KMnNpO₆ (P312)
functional: r2SCAN+U
saturation magnetisation μ_0M_s: 0.25 T

Fr₂RbYbF₆ (Fm-3m)
functional: DFT-r2SCAN
saturation magnetisation μ_0M_s: 0.052 T

Mn5Co6Ge (Immm)
functional: DFT-r2SCAN
saturation magnetisation μ_0M_s: 1.78 T
spin polarization of the density of states at the Fermi level: 99 %

Hf2ZrCo3 (Cmmm)
functional: DFT-r2SCAN
saturation magnetisation μ_0M_s: 0.35 T
spin polarization of the density of states at the Fermi level: 60 %

CaNb₃O₈ (Cm)
functional: DFT-r2SCAN
saturation magnetisation μ_0M_s: 0.066 T
spin polarization of the density of states at the Fermi level: 18 %

La₄IrSi₃ (Pmm2)
functional: DFT-r2SCAN
saturation magnetisation μ_0M_s: 0.064 T
spin polarization of the density of states at the Fermi level: 7 %

Li₂BaNpF₈ (C2)
functional: DFT-r2SCAN
saturation magnetisation μ_0M_s: 0.21 T

CaLa₂Ni₆Pt₃ (R-3m)
functional: DFT-r2SCAN
saturation magnetisation μ_0M_s: 0.11 T
spin polarization of the density of states at the Fermi level: -40 %

NbSI (F-43m)
functional: r2SCAN+rVV10
saturation magnetisation μ_0M_s: 0.076 T

LiCa₂PuO₆ (P2₁/c)
functional: DFT-r2SCAN
saturation magnetisation μ_0M_s: 0.093 T

Li2CrF6 (P21/c)
functional: r2SCAN+U
saturation magnetisation μ_0M_s: 0.25 T

MnFe₁₄Al (Cmmm)
functional: DFT-r2SCAN
saturation magnetisation μ_0M_s: 2.40 T
spin polarization of the density of states at the Fermi level: -53 %